formula	space group	system	theory	remark	result
Ta2MoGe2Si4	C222	-	DFT (LDA)	-	N(E) within ~0.2 eV of E_F 0.244 states/eV per atom
Y3P2	R-3m	-	OFR2	-	N(E) within ~0.2 eV of E_F 0.727 states/eV per atom
SrMg2Hg2	I4/mmm	+2.4% biaxial strain in the (100) plane, other dimensions held	DFT-PBEsol	-	N(E) within ~0.2 eV of E_F 0.560 states/eV per atom; E_strain 8.236 meV atom⁻¹; direction-averaged in-plane stress σ_ip (positive for tension) 1.989 GPa
Bi3AlO	Pm-3m	-	DFT-HSE06	-	N(E) within ~0.2 eV of E_F 0.569 states/eV per atom
MgZnPt6	Fm-3m	-0.8% biaxial strain in the (111) plane	AM05	-	N(E) within ~0.2 eV of E_F 0.884 states/eV per atom
Au2SnSb2	R-3m	-1.5% biaxial strain in the (0001) plane	DFT-HSE06	-	N(E) within ~0.2 eV of E_F 0.414 states/eV per atom; direction-averaged in-plane stress σ_ip (positive for tension) -0.909 GPa
CdSnSTe	P2/m	-	DFT-r2SCAN	-	N(E) within ~0.2 eV of E_F 0.166 states/eV per atom
CrTi3P4	P2/m	-	DFT-r2SCAN	not the ground state	N(E) within ~0.2 eV of E_F 0.543 states/eV per atom; spin polarisation near the Fermi level 2.46 %; largest on-site spin moment 2.698 Bohr magnetons
LaIrGa2	Cmcm	-	DFT-PBEsol	-	N(E) within ~0.2 eV of E_F 0.691 states/eV per atom
Ti2Au3	Cmcm	-	DFT-r2SCAN	-	N(E) within ~0.2 eV of E_F 0.515 states/eV per atom; spin polarisation near the Fermi level 22.65 %; largest on-site spin moment 0.766 Bohr magnetons
Ta5Cr2	R-3m	-1.5% biaxial strain in the (0001) plane	optB86b-vdW	-	N(E) within ~0.2 eV of E_F 1.119 states/eV per atom
RhCo6Pd	P-6m2	-	LAK	-	N(E) within ~0.2 eV of E_F 0.724 states/eV per atom; spin polarisation near the Fermi level -64.63 %; largest on-site spin moment 2.027 Bohr magnetons